HSE06 run on monoclinic zirconium(IV) oxide, Ti–F complex (Ti_Zr–F_i), charge -2, spin 1/2, about C1 symmetry, nucleus: Zr with 7 O at 2.08 to 2.25 Å, 3.39 Å from the atom with the most spin (remark: not checked against measurements) finished: quadrupole coupling eQVzz/h of ⁹¹Zr = -23.5 MHz, field-gradient asymmetry η = 0.25